First-principles data

UCu2Si2 in I4/mmm, (101) surface plane, outermost layer U, subsurface Cu / r²SCAN / work function 2.46 eV
Ba3BiO in Pm-3m, (100) surface plane, outermost layer Ba2O, subsurface BaBi / r2SCAN+rVV10 / work function 2.80 eV
UCoGa in P-62m, (10-10) surface plane, outermost layer half a layer of UCoGa, subsurface Ga / r²SCAN / work function 3.60 eV
TmCoSn in Pnma, (100) surface plane, outermost layer Tm, subsurface Co / r²SCAN / work function 2.68 eV
ZrCuGe2 in P4/nmm, (100) surface plane, outermost layer ZrCuGe2, subsurface ZrCuGe2 / r²SCAN / work function 4.40 eV
Ca3Zn2Al4 in C2/m, (100) surface, ending in Ca over Zn / r²SCAN / work function 2.34 eV
Y5Cu3 in P4/mmm, (101) surface plane, outermost layer Y, subsurface Y, Y, Y and Y / r²SCAN / work function 3.34 eV
La6As5Se in C2/m, (010) surface, ending in La2As2 over La2As2 / r2SCAN+rVV10 / work function 3.14 eV
YCo4B4 in P4_2/nmc, (001) surface plane, outermost layer Y, subsurface 2 Co / r²SCAN / work function 2.29 eV
layered perovskite Sr2RuO4 in I4/mmm, (101) surface, ending in Sr over O / r²SCAN / work function 2.15 eV
Ca2Pt2Ge in C2/c, (001) surface plane, outermost layer Ge, subsurface Ca / r²SCAN / work function 3.56 eV
Pt2CuIn in P4/mmm, (100) surface plane, outermost layer PtCu, subsurface PtIn / r²SCAN / work function 4.93 eV
LaNiPdSi2 in I-4m2, (103) surface plane, outermost layer Ni, subsurface Si / r²SCAN / work function 3.68 eV
HfZr2C3 in C2/m, (10-1) surface plane, outermost layer HfZr2C3, subsurface HfZr2C3 / r²SCAN / work function 4.07 eV
NdOs4P12 skutterudite, (211) surface plane, outermost layer P, subsurface P, P, P and Os2P2 / r²SCAN / work function 5.08 eV
CaPtGa2 in Cmcm, (010) surface plane, outermost layer Ca, subsurface 2 Ga / r²SCAN / work function 2.75 eV